DFT results

ScAgP₂Se₆ (space group #163), atomically thin sheet, 3L | HSE06+D3 (remark: doubtful: the cell may not be fully relaxed) | out-of-plane distance between the outermost atoms: 17.16 Å | mean interlayer distance: 6.819 Å